Computed values

When the ZrPtZn2 (1 1 0) surface [F-43m, #216] (4.5 Å thin film) is calculated with r²SCAN, the surface formation energy is 1.51 J/m^2.
We ran SevenNet-0 (machine-learned potential) on the Cs2AuCdO (0 1 0) surface [P21/m, #11] (4.9 Å thin film) and found that its surface formation energy is 0.12 J/m^2.
We ran HSE06 on the TaVWSi6 (0 1 0) surface [Fmm2, #42] (4.0 Å thin film) (remark: doubtful: it includes the strain energy of another functional's geometry) and found that its surface formation energy is 2.41 J/m^2.
When the V3Cr (1 1 0) surface [P4/mmm, #123] (8.2 Å thin film) is calculated with r²SCAN, the surface formation energy is 2.80 J/m^2.
We ran r²SCAN+SOC on the Ag7Cu2 (1 0 0) surface [P-1, #2] (9.3 Å thin film) (remark: doubtful: it includes the strain energy of another functional's geometry) and found that its surface formation energy is 1.14 J/m^2.
We ran EAM (force field) on the Zr2Co2Al (0 1 0) surface [Immm, #71] (15.6 Å thin film) and found that its surface formation energy is 1.55 J/m^2.
When the (11-20) surface of BaNiCu2 [R3m] (8.3 Å film) is calculated with MS0 (remark: doubtful: it includes the strain energy of another functional's geometry), the surface formation energy is 0.89 J/m^2.
When the (10-10) surface of YNb2B6 [P6/mmm] (4.7 Å film) is calculated with r²SCAN+SOC (remark: doubtful: it includes the strain energy of another functional's geometry), the surface formation energy is 3.85 J/m^2.
We ran PET-OMat-S (machine-learned potential) on the (010) surface of La6SbTe3S2 [C2/m] (13.0 Å film) and found that its surface formation energy is 0.75 J/m^2.
We ran PBEsol on the (11-20) surface of Au2Sb [P63/mmc] (8.3 Å film) and found that its surface formation energy is 0.89 J/m^2.
We ran r²SCAN on the PbFe2HfO6 (0 1 0) surface [Pmn21, #31] (11.1 Å thin film) (remark: not the ground state) and found that its surface formation energy is 0.70 J/m^2.
We ran MACE-MPA-0 (machine-learned potential) on the LiTl (1 1 0) surface [Pm-3m, #221] (21.7 Å thin film) and found that its surface formation energy is 0.45 J/m^2.